Computed values

We ran DFT-PBEsol on N/Zr(0001) (single adatom) (remark: the adatom is metastable, as it's lower once it enters or rearranges the surface) and found that its shortest distance to an Zr atom at the most stable adsorption site is 2.03 angstrom, its vertical adatom height in the most favourable adsorption site, referenced to the clean surface's outermost atom is 1.06 angstrom and its absolute value of the Hirshfeld-projected spin moment on the adatom, most stable site is 0.00 Bohr magnetons.